Formula & Space group & Functional & Remark & E$_f$ [eV per atom] \\
\hline
Nb$_4$C$_3$N & P4/mmm & PET-MAD-S 1.6 (machine-learned potential) & - & -0.80 \\
Al$_6$InP$_7$ & Imm2 & r2SCAN+D3(BJ)-ATM & - & -0.67 \\
Ni$_6$SiSb & P4/mmm & GGA-PBEsol & - & -0.34 \\
IrNb & P2/m & r²SCAN & - & -0.56 \\
Fe$_3$Ru$_3$TiHf$_2$Ge$_3$ & Imm2 & GGA-PBEsol & - & -0.54 \\
Mg2LaYNi4Ga4 & C2/m & r2SCAN+rVV10 & - & -0.49 \\
PtCa$_2$O$_4$ & Pbam & HSE & - & -2.04 \\
VMg$_5$O$_6$ & C2/m & LDA & - & -3.01 \\
Sr2As2O2Te3 & C2/m & PBEsol+D3(BJ) & doubtful: it includes the strain energy of another functional's geometry & -1.31 \\
CdZnBe$_2$Se$_4$ & Pc & r²SCAN & - & -0.85 \\
InCuNiPd & I$\bar{4}$m2 & r²SCAN & - & -0.23 \\
Al$_3$Cu$_3$Rh$_2$ & P$\bar{6}$2m & HSE & doubtful: it includes the strain energy of another functional's geometry & -0.62 \\
Ni$_2$IrRuSi$_8$ & P4/mmm & LDA & - & -0.47 \\
AuAgLa$_2$ & Amm2 & PET-MAD-S 1.6 (machine-learned potential) & - & -0.58 \\
Sn$_2$LiNaCl$_6$ & R3 & MS0 & - & -1.38 \\
VAlO$_4$ & F$\bar{4}$3m & SCAN & - & -2.87 \\
ZnAgLiSiSe$_4$ & I$\bar{4}$ & LDA & - & -0.54 \\
Au$_2$LaRbBr$_6$ & R3 & r²SCAN & - & -1.32 \\
W3Cu2 & I4/mmm & mBEEF & - & 0.34 \\
MoWZr & I4mm & MACE-MPA-0 (machine-learned potential) & - & -0.01 \\
pyrochlore Zr$_2$Lu$_2$O$_7$ & - & SevenNet-l3i5 (machine-learned potential) & - & -3.40 \\
Ag$_4$Cu$_4$Ge & I4/mmm & BLYP & doubtful: it includes the strain energy of another functional's geometry & 0.22 \\
indium gallium aluminum antimonide (In3GaAlSb5) & Cm & r²SCAN & - & -0.24 \\
In$_2$AgSr & R3m & HSE & - & -0.33 \\